Pmc21 MgZnO₂ doped with 1.3×10^21 cm^-3 Nb on Zn sites (6.25% substitution), ordered alloy, periodically repeated neutral dopants, lattice constants fixed at the undoped r2SCAN values, no SOC
functional: HSE06 on r2SCAN geometries
remark: not checked against measurements
theoretical mean energy of the majority-spin Nb d level in the gap above the valence band edge: 3.29 eV
theoretical bottom of the Nb d level in the majority-spin channel within the bandgap, relative to the valence band maximum: 3.28 eV
theoretical top of the majority-spin Nb d impurity band in the band gap, measured from the valence band maximum: 3.31 eV
majority-spin in-gap Nb d level occupation: 100 %
localisation on the Nb atom of the majority-spin in-gap Nb d band: 81 %